Q: What does r2SCAN on r2SCAN+rVV10 geometries give for an F atom (in F4S, which has no bond to the surface; bonded to S; accepting an H bond from O; one of 2 alike) of reacted SF6 (split into F4S (with no bond to the surface) and 2 × F (on Si)) on (OH + H)/Si₀.₅Ge₀.₅(100) (Si–OH and Ge–H on each dimer, alternate sides of the row) (coverage = 0.82/nm2) (remark: one random arrangement of the alloy; other products may be lower; less sure, as electrons probably drifted into a level that the hole pulls down)?
A: The net Bader charge of the core-ionized fluorine atom, core-hole charge included is 0.01 e and the increase in the adsorbate's Bader electron population with the core hole (an overestimate of the charge transfer) is 0.16.

Task: estimate the r²SCAN result for Ca on Hf's site next to F on O's site in monoclinic HfO2 in P21/c (charge -1, on the O site with 3 Hf at 2.04 to 2.14 Å, atom: F with 2 Hf at 2.09 to 2.21 Å, 1 Ca at 2.24 Å and 2 O at 2.47 to 2.62 Å, part of the defect).
Answer: net Bader charge on F in the ground state -0.79 e

Q: What does r2SCAN on r2SCAN+rVV10 geometries give for an F atom (bonded to Zr of the surface) of reacted SiMe3F (split into C3H9Si (on O) and F (on Zr)) on bare monoclinic ZrO2(-111) (coverage 0.75 per nm²) (remark: other products may be lower)?
A: The F Bader charge (ground state) is -0.78 e, the net Bader charge of the core-ionized fluorine atom, core-hole charge included is -0.03 e and the increase in the adsorbate's Bader electron population with the core hole (an overestimate of the charge transfer) is 0.21.

Task: estimate the r2SCAN on r2SCAN+rVV10 geometries result for an F atom (bonded to C; F-C 1.33 Å; one of 6 alike) of intact adsorbed octafluorocyclobutane on bare β-Si3N4(0001) (coverage 0.67 per nm²) (remark: the surface is metastable, as it has a lower form; at best metastable, as a reacted form is lower).
Answer: F Bader charge (ground state) -0.65 e and range (max − min) of F 1s shifts over like atoms in the initial-state approximation 0.23 eV

Q: What does r2SCAN on r2SCAN+rVV10 geometries give for a surface F atom (bonded to Zn, and to Ti of the adsorbate; level with the adsorbate-free surface's top heavy atom) beside reacted TiCl4 (split into Cl3Ti (on F, O and Zn) and Cl (on Zn)) on fluorinated wurtzite ZnO(10-10) slab, 11.9 F per nm² (coverage = 0.75/nm2) (remark: the surface is metastable, as it has a lower form; other products may be lower)?
A: The F Bader charge (ground state) is -0.69 e and the net Bader charge of the core-ionized fluorine atom, core-hole charge included is -0.01 e.